{"compound": "rutile TiO2 supercell of 16 formula units with 3 Ti replaced by B and another 1 B added interstitially", "system": "space group P1, lowest-energy configuration sampled, fully relaxed at zero pressure, a ≤ b in the parent rutile frame", "method": "PBEsol on r²SCAN+rVV10 geometries", "remark": "not checked against measurements; the rutile cell can't hold a distortion that may lower it", "mean Z*_aa(O) [e]": -2.61, "avg. O Born effective charge (BEC, bb component) [e]": -2.70, "site-averaged BEC of O along c [e]": -3.05}